## Ba0.7Ta0.3O1.45 gate dielectric on 4H-SiC
r2SCAN with hybrid band edges results
remark: a learned potential made the glass; this method failed a lab check: barrier for electrons
electron barrier: -0.043 eV